Compound	Symmetry	Functional	Largest site-resolved magnetic moment [μB]	μ_0M_s [T]	Energy by which FM order is favored over the best competing order [meV per magnetic atom]
ZrV2Se4	Cm	DFT (r2SCAN)	2.28	0.00	-130